Simulation summary

clean (110)-oriented RuAl surface, surface Al atom (bonded to 6 Ru and 4 Al, and to Ta of the adsorbate; level with the adsorbate-free surface's top heavy atom; one of 2 alike) beside reacted TaCl5 (split into Cl4Ta (on Al and Ru) and Cl (on Al and Ru)), areal coverage of 1.00 per square nanometer
functional: r2SCAN ΔSCF on r2SCAN+rVV10 geometries
remark: its lab check passed, but had no case like this; its calibration, in a metal, may not carry over; other products may be lower
Al 2p3/2 binding energy (referenced to the Fermi level, calibrated to one measured line): 71.91 eV

gas-phase reaction InH3 → InH2 + H
functional: a collision-limit estimate on r2SCAN-D4//PBE0-D3(BJ)
remark: not checked against measurements
upper limit of log10 k∞ (k∞ in s⁻¹) at 200 °C: -15.1
upper limit of log10 k∞ (k∞ in s⁻¹) at 300 °C: -9.5
upper limit of log10 k∞ (k∞ in s⁻¹) at 400 °C: -5.6

amorphous InGaZnO4 of low density (5.24 g/cm³), O atom (bonded to 1 In, 1 Ga and 2 Zn; to 2 In and 2 Zn without the defect; 2.39 Å from the defect) at an O vacancy (charge 0; the missing O was bonded to 2 Ga and 1 Zn; nearest metals Zn at 1.5 Å, Ga at 1.5 Å, Ga at 2.6 Å, In at 3.3 Å and In at 3.8 Å)
functional: r2SCAN
remark: such values missed their lab check; a learned potential made the glass; includes a lasting rearrangement of the glass; the sign means little, as η is near 1
¹⁷O C_Q: 2.24 MHz
η (EFG): 0.93

Mo(110) (clean surface), reaction Hf(NMe2)4 → C8H23HfN4* + H* (by C-H scission; Hf(NMe2)4 = tetrakis(dimethylamido)hafnium) at a full inhibitor layer of bis(dimethylamino)dimethylsilane (bound by SiMe2(NMe2)2 → SiC6H17N2* + ½ H2; 2.0 per nm²), slab cell with a surface area of 1.54 nm²
functional: optB88-vdW//r2SCAN+rVV10
remark: not checked against measurements; a product has no bond to the surface, and might desorb; the inhibitors move aside, over an unknown barrier
ΔEr for forming the adsorbed products from the non-interacting reactants: 0.09 eV

deprotonation of aqueous [WO2(H3SiO4)(OH)(H2O)2] to give [WO3(H3SiO4)]⁻, 2 H2O and H⁺, ligand, in any protonation state: silicate
functional: DLPNO-CCSD(T)/CBS//B3LYP-D4 plus ωB97M-V/SMD solvation with no outer waters and a literature proton hydration energy
remark: the same calculation in ωB97M-V/SMD missed its lab check; the method's mean absolute error on like measurements is 4.4 log units
pKa (25 °C): 0.9

gaseous cyclo[C(C(CH3)2)CHCHC(CH2)CHCH]
functional: PBE0-D3(BJ)
minimum C-H distance: 1.080 Å
length of the longest C-H bond: 1.10 Å
shortest C-C interatomic distance: 1.340 Å
r_max(C–C): 1.49 Å

Si4O5N2 on Si(001), Si dangling bond (backed by three Si, a centre of the Pb family) near the interface, 0.9 Å into the Si from interface 1, total charge 0, reaction: Si-H + H′2 → Si-H′ + HH′
functional: r2SCAN + transition-state theory with a kT/h prefactor
remark: one path at one site in one model; the same calculation in HSE06 missed its lab check
log10(k_forward [s⁻¹]), ZPE included, at 125 °C: -11.4
log10(k_forward [s⁻¹]), ZPE included, at 400 °C: -1.2
zero-point-corrected log10 of the reverse reaction rate in s⁻¹ at 125 °C: -10.3
zero-point-corrected log10 of the reverse reaction rate in s⁻¹ at 400 °C: -0.6

amorphous In-Ga-Zn oxide (In:Ga:Zn = 1:2:1), O atom (bonded to 1 In, 1 Ga and 1 Zn at 1.84 to 2.10 Å), defect-free, quenched sample 3
functional: r2SCAN with semicore states
remark: such values missed their lab check; a learned potential made the glass
¹⁷O C_Q: 5.47 MHz

zincblende GaP, oxygen at the phosphorus position (O(P)), spin magnetic moments of 1 and 0 μB in charge states 0 and -1, respectively
functional: HSE06
remark: such energies were too low in their lab check
Eem^vert (e⁻ capture, initial q = 0): 0.32 eV
vertical optical ionization energy, electron to the conduction band, initial charge state -1: 1.81 eV
vertical emission energy for radiative hole capture at charge state -1: 0.45 eV
E_abs for hole photoemission to the valence band from q = 0 (vertical): 1.94 eV

amorphous HfO2 with 6.7 OH per nm², Cl atom (in Cl3Hf; bonded to Hf; one of 2 alike) of the adsorbed product of the step O-H* + HfCl4 → O-HfCl3* + HCl, coverage 0.84 per nm²
functional: r2SCAN+rVV10
remark: one small patch, and a learned potential made the glass; the product may have lower forms
d(Cl–Hf): 2.35 Å
z coordinate relative to the highest non-hydrogen atom of the slab without adsorbate: 2.6 Å

MgSiO3 with an amorphous structure, reaction Si-O + HF → Si-F + H-O of one molecule with one Si-O bond, local environment of one typical 1.62 Å bond: 4 O around the attacked Si, 1 Si and 2 Mg around the leaving O, whose remaining bonds make 98° and 130° with that bond
functional: PBE0-D3(BJ) on r2SCAN+rVV10 geometries
remark: barely checked against measurements; a learned potential made the glass; other bonds change too; probably about 0.2 eV too low, to judge by coupled cluster on molecules; the search is unsure in glasses with a metal; the highest of 2 saddles; includes the molecule's move from another atom, where it may react more easily
activation barrier ΔE‡ referenced to the molecule's most stable precursor state at the bond: 2.56 eV

F-for-O substitution in amorphous Ga-Zn oxide with 1 Ga to every 2 Zn, O site, originally CN = 3 with r(O–Ga) = 1.86, 1.87 Å and r(O–Zn) = 2.00 Å, EC − EF = 0, w.r.t. ½F2 and ½O2
functional: r2SCAN
remark: a learned potential made the glass; not checked against measurements; one site in one model
E^f (q = +1): -0.44 eV